{"formula": "isolated Li⁰–S⁰ atom pair", "case": "lowest-lying state found, central collision (b = 0), energy in the centre-of-mass frame", "xc": "scalar-relativistic LDA", "remark": "not checked against measurements", "distance of closest approach (at 1 eV) [Å]": 1.392, "distance of closest approach (at 3 eV) [Å]": 1.302, "distance of closest approach (at 10 eV) [Å]": 1.107, "distance of closest approach (at 30 eV) [Å]": 0.836, "distance of closest approach (at 100 eV) [Å]": 0.582, "distance of closest approach (at 300 eV) [Å]": 0.397}
{"formula": "ruthenium monoaluminide (RuAl)", "sg": "Pm3̄m", "case": "substitutional Ti on the Ru sublattice at an anti-phase boundary on (110), R = 1/2[11̄1], after in-plane sliding away from the ideal structure", "xc": "PBEsol on r2SCAN geometries", "remark": "not checked against measurements", "segregation energy (on the site nearest the fault plane, negative if bound) [eV]": -0.080, "segregation energy (on the lowest site near the fault, negative if bound) [eV]": -0.050}
{"formula": "gas-phase dissociative electron attachment e⁻ + InMe(NCO) → In(NCO)⁻ + CH3", "xc": "ωB97M-V//ωB97X-D3(BJ)", "remark": "not checked against measurements", "thermochemical threshold energy at 0 K [eV]": 0.05}
{"formula": "Ru", "sg": "P63/mmc", "case": "(10-15) surface, outer planes as cut: Ru/Ru/Ru/Ru at depths of 0.0/0.1/0.8/0.9 Å", "xc": "optB88-vdW//rev-vdW-DF2", "remark": "not checked against measurements", "surface energy [J/m2]": 3.15}
{"formula": "Ge(111), with one H on each top Ge atom", "case": "etch step (*Ge)3GeF + HF(g) + HF(g) → (*Ge)2GeF2 + *GeH + HF(g) (HF breaking the Ge-Ge back bond, with a second HF as the proton's relay), 1.25 nm² cell", "xc": "HSE06-D3(BJ)//r2SCAN+rVV10 with a ωB97M-V cluster correction", "remark": "r2SCAN+rVV10 missed its lab check on barriers", "activation barrier (from the adsorbed state) [eV]": 2.46, "transition-state energy (relative to the separated reactants) [eV]": 1.62, "reverse barrier (from the adsorbed products) [eV]": 1.65}
{"formula": "clean W(110) surface", "case": "surface W atom (bonded to 10 W, and to O and N of the adsorbate; 0.1 Å above the adsorbate-free surface's top heavy atom) beside reacted N2O (split into N2 (on W) and O (on W)), coverage = 0.88/nm2", "xc": "RPBE ΔSCF on r2SCAN+rVV10 geometries", "remark": "its lab check passed, but had no case like this; other products may be lower", "core-level W 4f7/2 binding energy (from the Fermi level, calibrated to one measured line) [eV]": 31.82, "core-level W 4f7/2 binding-energy shift (relative to the substrate's own line) [eV]": 0.43}
{"formula": "β-Si₃N₄(0001) (6.0 NH₂/nm², 6.0 NH/nm²)", "case": "C atom (in C7H9Ru; bonded to H, 2 C and Ru; one of 4 alike) of the adsorbed product of the step N-H* + Ru(EtCp)2 → N-Ru(EtCp)* + EtCpH, coverage = 0.67/nm2", "xc": "r2SCAN ΔSCF on r2SCAN+rVV10 geometries", "remark": "not checked against measurements; the product may have lower forms", "core-level C 1s binding-energy shift (relative to C bonded to H, 2 C and Ru in gaseous Ru(EtCp)2, 1.43, 1.43 and 2.18 Å from its heavy neighbours) [eV]": -1.14, "initial-state part of the C 1s shift (relative to C bonded to H, 2 C and Ru in gaseous Ru(EtCp)2, 1.43, 1.43 and 2.18 Å from its heavy neighbours) [eV]": -0.28, "final-state (screening) part of the C 1s shift (relative to C bonded to H, 2 C and Ru in gaseous Ru(EtCp)2, 1.43, 1.43 and 2.18 Å from its heavy neighbours) [eV]": -0.86}
{"formula": "gaseous TeMe(iBu)", "xc": "PBE0-D3(BJ)", "shortest Te-C distance (centre to ligand) [Å]": 2.138, "longest Te-C distance (centre to ligand) [Å]": 2.156, "intrinsic atomic orbital charge on the central Te [e]": 0.26, "Bader charge on the central Te [e]": 0.40}
{"formula": "reduced-density amorphous InGaZnO₄ (ρ = 4.75 g cm⁻³)", "case": "Ga atom (bonded to 4 O; 3.94 Å from the defect) at an O vacancy holding one H (charge +1; as H on metal; the missing O was bonded to 1 Ga and 2 Zn; nearest metals Ga at 1.8 Å, Zn at 2.1 Å, Zn at 2.8 Å, In at 3.1 Å and Ga at 3.7 Å)", "xc": "DFT (r2SCAN)", "remark": "such values missed their lab check; a learned potential made the glass; the sign means little, as η is near 1", "quadrupole coupling C_Q of ⁷¹Ga [MHz]": 10.6, "field-gradient asymmetry η": 0.92}
{"formula": "diffusion of the Mo vacancy along the coincidence interface of tetragonal MoSi2(110) with bcc Ta(110)", "case": "3:7 interface supercell, azimuthal rotation 24.7°, misfit strain of 1.4% and -3.1% taken up by Ta", "xc": "RPBE", "remark": "the same calculation in r2SCAN missed its lab check; an idealized interface", "segregation energy from the same defect in bulk MoSi2 (negative if bound) [eV]": -1.00}
{"formula": "4H-carborundum", "case": "S_C–Oᵢ center, 4H polytype, charge 0, Cs symmetry, local vibrational mode: the 2nd highest of 2, in a phonon gap", "xc": "HSE06 at r2SCAN's lattice", "remark": "its lab check passed, but had no case like this; the structure may be metastable in r2SCAN", "harmonic wavenumber [cm-1]": 702}
{"formula": "reaction Ru(Me-amd)(CO)2* → Ru(Me-amd)(CO)* + CO* on Ru/Si-terminated CsCl-type RuSi(110)", "case": "Me-amd: N,N'-dimethylacetamidinate", "xc": "rev-vdW-DF2", "remark": "this method puts whole depositions too far uphill", "reaction energy (each species adsorbed separately) [eV]": -0.07}